Simulation summary

According to DFT-HSE06, Na on Mg's site next to Na on Mg's site in MgO in Fm-3m (charge -1, spin 1/2, about C2v symmetry, nucleus: Mg with 6 O at 2.09 to 2.11 Å, 3.43 Å from the atom with the most spin, mean of 2 alike) (remark: HSE06, which gave the structure, may spread the hole too far; the isotropic part lacks core polarization) has a magnesium-25 hyperfine interaction along the principal axis of weakest coupling of 0.37 MHz, a principal value of A(²⁵Mg) with the second-largest magnitude of 0.65 MHz and a largest-magnitude principal value of the ²⁵Mg hyperfine tensor of 0.72 MHz.

At the DFT-HSE06 level, Mg incorporated on the Hf sublattice adjacent to W incorporated on the Hf sublattice in monoclinic hafnium oxide (charge -2, spin 1, about C1 symmetry, nucleus: Mg with 6 O at 2.03 to 2.25 Å, part of the defect, 3.16 Å from the atom with the most spin) (remark: the isotropic part lacks core polarization) shows a magnesium-25 hyperfine interaction along the principal axis of weakest coupling of -0.78 MHz, a principal value of A(²⁵Mg) with the second-largest magnitude of -0.79 MHz and a largest-magnitude principal value of the ²⁵Mg hyperfine tensor of -1.22 MHz.

According to DFT-HSE06, Mg incorporated on the Al sublattice adjacent to Zr incorporated on the Al sublattice in wurtzite aluminum nitride (charge +1, spin 1/2, about Cs symmetry, nucleus: Mg with 4 N at 1.99 to 2.18 Å, part of the defect, 2.18 Å from the atom with the most spin) (remark: the isotropic part lacks core polarization) has a magnesium-25 hyperfine interaction along the principal axis of weakest coupling of 3.16 MHz, a principal value of A(²⁵Mg) with the second-largest magnitude of 9.76 MHz and a largest-magnitude principal value of the ²⁵Mg hyperfine tensor of 9.80 MHz.